Within r2SCAN+D3(BJ)-ATM, the V$_{\mathrm{N}}$ (q = 0) defect (next to 3 Al and 1 In) in orthorhombic Al$_3$InN$_4$ (#38) (simulation box of 32 atoms) is found to have a total spin moment per cell of 1 μ_B and a maximum site-projected spin moment of 0.052 μ_B.
The O$_{\mathrm{N}}$ defect in CaF2-type uranium dinitride (substituted fraction x = 1/32) was studied in HSE06 (remark: doubtful), where its total spin moment per cell equals 0.000 μ_B and its maximum site-projected spin moment equals 0.000 μ_B.
The Se$_{\mathrm{Ga}}$ defect in tetragonal Ga$_2$S$_2$Te (#109) (substituted fraction x = 1/12) was studied in PBEsol, where its total spin moment per cell equals 1 μ_B and its maximum site-projected spin moment equals 0.153 μ_B.
Within WC, Rh substituting for Si (4-fold site) in γ-Si3N4 (Fd-3m) (16.7% Rh) (remark: doubtful) is found to have a total spin moment per cell of 0.167 μ_B and a maximum site-projected spin moment of 0.090 μ_B.
Within BEEF-vdW, Br substituting for Se in a sheet of Mo2S2SeTe (1 in 6) is found to have a total spin moment per cell of 1 μ_B and a maximum site-projected spin moment of 0.343 μ_B.
The Li$_{\mathrm{i}}$ (q = 0) defect in trigonal AgF$_6$PtRb (#149) (simulation box of 27 atoms) was studied in PBEsol (remark: doubtful), where its total spin moment per cell equals 0.408 μ_B and its maximum site-projected spin moment equals 0.062 μ_B.
Within r²SCAN, O substituting for P (site 3 of 3) in Ga4Al3P7 (R3) (1 in 21) (remark: doubtful) is found to have a total spin moment per cell of 0.251 μ_B and a maximum site-projected spin moment of 0.010 μ_B.
The Sn$_{\mathrm{Al}}$ defect in monoclinic AlCuSSe (#9) (substituted fraction x = 1/10) was studied in rMS-RPBEl, where its total spin moment per cell equals 0.997 μ_B and its maximum site-projected spin moment equals 0.178 μ_B.
Within LDA, the Cl$_{\mathrm{O}}$ defect in orthorhombic AgCNO (#63) (dopant: Cl, 8.33%) (remark: doubtful) is found to have a total spin moment per cell of 0.214 μ_B and a maximum site-projected spin moment of 0.039 μ_B.
Within rMS-RPBEl, Hg substituting for Zn (4-fold site) in CrZnSF5 (P1) (1 in 4) is found to have a total spin moment per cell of 12 μ_B and a maximum site-projected spin moment of 2.864 μ_B.
Within r²SCAN, the P$_{\mathrm{O}}$ defect (site 4 of 4) in haradaite (O$_7$Si$_2$SrV) (substituted fraction x = 1/28) is found to have a total spin moment per cell of 3 μ_B and a maximum site-projected spin moment of 0.780 μ_B.
The Pt$_{\mathrm{Ca}}$ defect in ilmenite-type calcium metastannate (substituted fraction x = 1/6) was studied in MGGAC, where its total spin moment per cell equals 2.013 μ_B and its maximum site-projected spin moment equals 1.474 μ_B.
Within rVV10, the V$_{\mathrm{Cl}}$ (q = 0) defect in rhombohedral ClSSrTl (#160) (simulation box of 28 atoms) (remark: doubtful: the moment doesn't fit the electron count, so bands are partly filled on this k-mesh) is found to have a total spin moment per cell of 0.814 μ_B and a maximum site-projected spin moment of 0.026 μ_B.
The V$_{\mathrm{Co}}$ (q = 0) defect in cubic Co$_4$MgZr (#216) (simulation box of 24 atoms) was studied in HSE06 (remark: doubtful), where its total spin moment per cell equals 22.92 μ_B.
The In$_{\mathrm{Gd}}$ (q = 0) defect in orthorhombic gadolinium indate (simulation box of 40 atoms) was studied in TASK, where its total spin moment per cell equals 49 μ_B and its maximum site-projected spin moment equals 6.755 μ_B.
Within mBEEF, the Be$_{\mathrm{Si}}$ defect in tetragonal zirconium(IV) silicate (#141) (dopant: Be, 25%) is found to have a total spin moment per cell of 2 μ_B and a maximum site-projected spin moment of 0.379 μ_B.
The Au$_{\mathrm{Cd}}$ defect (site 1 of 3) in monoclinic Cd$_3$HgSe$_4$ (#6) (substituted fraction x = 1/12) was studied in DD-RSH-CAM (remark: doubtful), where its total spin moment per cell equals 1 μ_B.
Within PBEsol+SOC, the H$_{\mathrm{O}}$ defect (next to 2 Mo and 2 Ni) in hexagonal Mo$_3$Ni$_2$O$_8$ (#186) (substituted fraction x = 1/16) is found to have a total spin moment per cell of 6.987 μ_B.
Ga substituting for Ge in Ge3Si3N8 (R3) (1 in 6) was studied in r²SCAN, where its total spin moment per cell equals 0.999 μ_B and its maximum site-projected spin moment equals 0.124 μ_B.
Within r2SCAN+D3(BJ), the Cl$_{\mathrm{Te}}$ defect in tetragonal NaO$_2$Rb$_5$Te (#123) (substituted fraction x = 1/4) (remark: doubtful: the moment doesn't fit the electron count, so bands are partly filled on this k-mesh) is found to have a total spin moment per cell of 0.750 μ_B and a maximum site-projected spin moment of 0.012 μ_B.
Within vdW-DF, the V$_{\mathrm{Rb}}$ (q = 0) defect in cubic BMgO$_3$Rb (#198) (simulation box of 24 atoms) is found to have a total spin moment per cell of 1 μ_B and a maximum site-projected spin moment of 0.106 μ_B.
Within HSE06, the Nb$_{\mathrm{Ti}}$ defect in orthorhombic F$_5$OTi$_2$ (#44) (substituted fraction x = 1/8) is found to have a total spin moment per cell of 5 μ_B.
Within BEEF-vdW, Al substituting for Pb in PbSnS2 (P21/c) (1 in 8) is found to have a total spin moment per cell of 1.001 μ_B and a maximum site-projected spin moment of 0.209 μ_B.
The As$_{\mathrm{Se}}$ defect (site 2 of 5) in trigonal GaIn$_7$Se$_5$Te$_3$ (#156) (substituted fraction x = 1/15) was studied in r2SCAN+D3(BJ) (remark: doubtful: the moment doesn't fit the electron count, so bands are partly filled on this k-mesh), where its total spin moment per cell equals 0.556 μ_B and its maximum site-projected spin moment equals 0.116 μ_B.
Within r2SCAN+rVV10, the Pb$_{\mathrm{Tl}}$ defect (site 1 of 2) in monoclinic Br$_4$KNaTl$_2$ (#10) (substituted fraction x = 1/8) is found to have a total spin moment per cell of 1 μ_B and a maximum site-projected spin moment of 0.437 μ_B.
The P$_{\mathrm{O}}$ defect (site 1 of 3) in monoclinic BaGaO$_5$Ta (#15) (substituted fraction x = 1/20) was studied in LDA, where its total spin moment per cell equals 1 μ_B and its maximum site-projected spin moment equals 0.311 μ_B.
P substituting for S (next to 1 Ca and 5 Sr) in Sr3CaS4 (Cmmm) (1 in 16) was studied in AK13, where its total spin moment per cell equals 1 μ_B.
Within WC, the Se$_{\mathrm{V}}$ defect in high-pressure δ-divanadium pentoxide (substituted fraction x = 1/8) is found to have a total spin moment per cell of 0.985 μ_B and a maximum site-projected spin moment of 0.182 μ_B.
Within r²SCAN, the B$_{\mathrm{Ge}}$ defect in tetragonal GaGeNaS$_4$ (#82) (substituted fraction x = 1/4) is found to have a total spin moment per cell of 1 μ_B and a maximum site-projected spin moment of 0.118 μ_B.
A vanadium dopant on a Zr site in cubic magnesium fluorozirconate (substituted fraction x = 1/4) was studied in PBEsol+SOC, where its total spin moment per cell equals 1 μ_B, its maximum site-projected spin moment equals 0.957 μ_B and its max. abs. orbital moment on a single atom equals 0.499 μ_B.
The Mn$_{\mathrm{Cu}}$ defect in cubic copper(I) tetracyanoborate (#215) (substituted fraction x = 1/4) was studied in LDA, where its total spin moment per cell equals 4 μ_B and its maximum site-projected spin moment equals 3.536 μ_B.
The V$_{\mathrm{Cr}}$ (q = 0) defect in rhombohedral Cr$_3$GaMn$_2$S$_8$ (#166) (simulation box of 28 atoms) was studied in PBEsol, where its total spin moment per cell equals 2.032 μ_B and its maximum site-projected spin moment equals 3.580 μ_B.